Calculated properties

PBEsol+DMFT gives a (100) slab of tetragonal magnesium molybdenum silicide (MgMo2Si2) (P4/mbm) (6.6-Å-thick slab) a calculated bandgap of 0.00 eV.
HSE06+D3(BJ) gives monoclinic PtSn2S5Se (Cm) a calculated bandgap of 1.86 eV.
DFT-LDA predicts that the (101) surface of δ′-Ti2N (I41/amd) (7.4 Å film) has a calculated bandgap of 0.00 eV.
HSEsol predicts that Ga substituting for Al (site 1 of 6) in TaNb3Al12 (P2/m) (1 in 24) has a mean density of states in a window of roughly ±0.4 eV centred on EF of 0.118 states/eV per atom.
vdW-DF-cx gives a (0001) slab of trigonal manganese gallium silicide (Mn2Ga2Si) (P-3m1) (10.0-Å-thick slab) a vacuum work function of 4.45 eV.
DFT (PBEsol) gives cubic silver vanadium telluride (Ag3VTe4) (P-43m) a calculated max. energy gap near EF of 0.478 eV and a calculated energy gap between occupied and unoccupied states of 0.478 eV.
r2SCAN meta-GGA gives sulfur incorporated on the selenium sublattice in hexagonal AlHf4C2Se (P-6m2) (sublattice concentration 1/4) a lattice parameter a of 3.343 angstrom, a lattice parameter c of 13.30 angstrom, a doped-site bond distance d_avg, averaged over the 6 nearest neighbours of 2.700 angstrom and a change in average atomic volume of -0.737 %.
HSE12 predicts that a (010) slab of orthorhombic Cs-Pd-Bi compound Cs2PdBi2 (Cmcm) (15.1-Å-thick slab) has a calculated Eg^dir of 1.435 eV.
MACE-MPA-0 (machine-learned potential) predicts that As substituting for Si in TaSi2 (P3112) (1 in 18) has a ΔE_sub of 0.70 eV.
HSE06 hybrid DFT predicts that Ga substituting for Co in NbCoCuIn (F-43m) (1 in 8) has a calculated energy gap between occupied and unoccupied states of 0.000 eV.
HSE06 hybrid DFT predicts that RbTlS5 (Cm) has a calculated max. energy gap near EF of 2.550 eV and a calculated energy gap between occupied and unoccupied states of 2.550 eV.
DFT-LDA gives a (010) slab of orthorhombic nickel arsenide (Ni5As2) (Ibam) (11.2-Å-thick slab) a vacuum work function of 4.74 eV.
optB86b-vdW predicts that the neutral hydrogen interstitial in tetragonal Mg-In-Sn compound Mg9InSn2 (P4/mmm) (simulation box of 24 atoms) (remark: doubtful) has a mean density of states in a window of roughly ±0.4 eV centred on EF of 0.349 states/eV per atom.
r2SCAN meta-GGA gives orthorhombic WNb2SiGe (Pmc21) an incompressibility of 214 GPa.
r2SCAN meta-GGA predicts that a (010)-oriented slab of Ca2MnO4 (dicalcium manganate) (roughly 14 angstroms thick, using the ordered phase's crystallographic axes, outermost calcium atoms replaced by magnesium) has a net spin moment of 0.43 μ_B/atom.
evGW0@PBEsol gives orthorhombic Hg2ZnMgSeTe3 (Pmm2) a calculated bandgap of 1.01 eV.